* WGeSi [Pm], neutral silicon monovacancy (next to 4 Ge, 1 Si and 5 W), 24-site supercell: DFT (PBE) density of states within about 0.4 eV of the Fermi level 0.371 states/eV per atom
* Pt2LaSi [R-3m], neutral lanthanum monovacancy, 32-site supercell: DFT (PBE) density of states within about 0.4 eV of the Fermi level 0.487 states/eV per atom
* Ag3Zn [P63/mmc]: DFT (r2SCAN) (remark: doubtful) density of states within about 0.4 eV of the Fermi level 0.246 states/eV per atom
* BaAg2As2 [I4/mmm]: RPBE+D3 density of states within about 0.4 eV of the Fermi level 0.344 states/eV per atom
* NbVO4 [Pmn21]: AM05+U density of states within about 0.4 eV of the Fermi level 0.321 states/eV per atom, spin polarisation near the Fermi level 59.40 %, largest spin moment on one atom 1.700 μB
* W2NbHfC3 [R3m]: DFT (LDA) density of states within about 0.4 eV of the Fermi level 0.293 states/eV per atom
* LiRhB2 [P-6m2], C substituting for B, 1 in 12: DFT (r2SCAN) (remark: doubtful: the average over energy may be far from the value at the Fermi level itself, and can even change the other way) density of states within about 0.4 eV of the Fermi level 0.344 states/eV per atom
* A15 OsMo3 [Pm-3n], neutral osmium monovacancy, 32-site supercell: DFT (PBEsol) density of states within about 0.4 eV of the Fermi level 0.960 states/eV per atom